| crystal | symmetry | system | functional | remark | result |
|---|---|---|---|---|---|
| Sn3As2S6 | P-3, #147 | (10-11) face, 13.2 Å film | HSE06 | - | calculated minimum direct energy gap 1.896 eV |
| AlB4N3P2 | Imm2, #44 | - | PBEsol | - | unit cell dimension a 2.981 Å; b-axis lattice constant 14.79 Å; lattice parameter c 4.185 Å |
| Pd4P | I4_1/a, #88 | (110) face, 7.2 Å film | r2SCAN | - | surface energy σ 1.4 J m-2 |
| Ti3Al | P63/mmc | Cd substituting for Ti, 1 in 18 | MACE-MPA-0 (machine-learned potential) | - | substitution energy E_sub 0.7 eV |
| Sc3AsTe | P2_1/m, #11 | - | PET-OMat-S (machine-learned potential) | - | G_VRH 34.58 GPa; polycrystalline Young's modulus (Hill) 89.05 GPa; VRH Poisson's ratio 0.288; longitudinal wave velocity of the polycrystalline aggregate 4.859 km s⁻¹; polycrystalline transverse sound velocity 2.653 km s⁻¹; Debye temperature (elastic) 310.6 K |
| Ni3Co3Fe4 | Pm, #6 | neutral missing cobalt atom (next to 4 Co, 2 Fe and 6 Ni), 40-atom cell | PBEsol | doubtful | density of states within about 0.4 eV of the Fermi energy 1.187 states/eV per atom; near-E_F spin polarization -8.09 %; net magnetic moment of the simulation cell (spin only) 39.95 μB; maximum atom-resolved spin moment 2.444 μB |
| TiHf2Pb3O9 | P3m1, #156 | neutral titanium-on-hafnium antisite defect (site 1 of 2), 30-atom cell, from the pure elements | MACE-MPA-0 (machine-learned potential) | - | energy of formation 1.5 eV |
| AgTiF6 | P-1, #2 | neutral copper interstitial defect, 32-atom cell | HSE06 | - | calculated gap between the highest occupied and lowest unoccupied levels 0.042 eV; maximum atom-resolved spin moment 0.837 μB |
| VWO4 | P-42_1m, #113 | - | HSE06 | doubtful: it includes the strain energy of another functional's geometry | formation energy -2.2 eV atom⁻¹ |
| ZrY2CaO6 | R3, #146 | substitutional lutetium on the yttrium site (site 2 of 2), 1 in 8 | r2SCAN | - | unit cell dimension a 5.701 Å; lattice parameter c 14.92 Å; mean dopant–neighbour distance over the 6 closest atoms 2.255 Å; relative change in mean atomic volume -0.417 % |
| AlIn2Sb3 | Pmmn, #59 | (100) face, 5.0 Å film | HSE06 | doubtful: it includes the strain energy of another functional's geometry | surface energy σ 0.3 J m-2 |
| ZnMg5 | R32, #155 | substitutional aluminum on the zinc site, 1 in 8 | HSE06 | - | substitution energy E_sub 0.2 eV |
| PdNa2O3 | C2/m, #12 | substitutional calcium on the sodium site (site 2 of 3), 1 in 12 | SOGGA | - | substitution energy E_sub -2.6 eV |
| ZnPd14Nb | P4/mmm, #123 | neutral missing palladium atom (site 3 of 5), 32-atom cell | r2SCAN | - | density of states within about 0.4 eV of the Fermi energy 0.944 states/eV per atom |
| PbHg3Te4 | P-43m | Bi substituting for Pb, 1 in 4 | AM05 | - | calculated gap between the highest occupied and lowest unoccupied levels 0.000 eV |
| Hf3Ti4N7 | I4mm | Zr substituting for Ti (site 4 of 4), 12.5% Zr | TASK | - | density of states within about 0.4 eV of the Fermi energy 0.369 states/eV per atom |
| FeIn2Se4 (iron diindium tetraselenide) | I-42m, #121 | substitutional lithium on the iron site, 1 in 5 | PBEsol+DMFT | - | maximum PM-phase persistent d-shell moment 3.388 μB; instantaneous d-shell moment (maximum over sites) 3.459 μB |
| Cu6Ag | Immm, #71 | (010) face, 8.7 Å film | vdW-DF3-opt1 | - | density of states within about 0.2 eV of the Fermi energy 0.289 states/eV per atom |
| ZrBr2I2 | P-1 | V substituting for Zr, 1 in 6 | rVV10 | doubtful: it relaxed to a cell whose proportions differ from the given one's by over 8% | net magnetic moment of the simulation cell (spin only) 1 μB; maximum atom-resolved spin moment 1.045 μB |
| CmO2 | Fm-3m | - | r2SCAN | - | maximum atom-resolved spin moment 5.938 μB |
| Al2In3Sb5 | R3m, #160 | - | HSE06 | - | calculated minimum direct energy gap 0.910 eV |
| Ca2TeCl2 | P-3m1, #164 | substitutional antimony on the tellurium site, 1 in 6 | LDA | doubtful: it includes the strain energy of another functional's geometry | substitution energy E_sub 2.9 eV |
| W2TaS4Se2 | Cm, #8 | 2D sheet, 1 layer | HSE06+D3(BJ) | - | density of states within about 0.2 eV of the Fermi energy 0.241 states/eV per atom |
| Pd3In | Pm-3m | - | PBEsol | - | density of states within about 0.4 eV of the Fermi energy 0.768 states/eV per atom |
| Mo2TiZr3N6 | C2/m, #12 | (100) face, 15.5 Å film | HSE06 | - | density of states within about 0.2 eV of the Fermi energy 0.409 states/eV per atom |
| WTa6C7 | C2/m, #12 | (001) face, 13.9 Å film | r2SCAN+SOC | - | electron work function 3.9 eV |
| Mn3NbHf2 | P4/mmm, #123 | - | rVV10 | - | net magnetic moment μ 0.2 μ_B/atom |
| AuAg2 | Immm | Cu substituting for Au, 1 in 9 | PBEsol | - | substitution energy E_sub 0.5 eV |
| α-magnesium silver antimonide | - | substitutional gold on the silver site (9-fold site), 1 in 8 | r2SCAN+D3(BJ)-ATM+SOC | doubtful: it includes the strain energy of another functional's geometry | substitution energy E_sub -0.5 eV |
| Co2FeMn | P4/mmm, #123 | - | PBEsol | - | formation energy 0.0 eV atom⁻¹ |
| Ga5InAs3Sb3 | Pmm2, #25 | neutral missing gallium atom (site 5 of 5), 24-atom cell, from the pure elements | optB86b-vdW | doubtful: it includes the strain energy of another functional's geometry | energy of formation 2.7 eV |
| CuSr2O2ClI | I4mm, #107 | (100) face, 7.9 Å film | r2SCAN | - | surface energy σ 0.7 J m-2 |